DFT results

compound & symmetry & system & method & surface energy γ [J/m²] \\
\hline
PbBi2O6 & P42/mnm, No. 136 & (110) facet & DFT-r2SCAN & 0.4 \\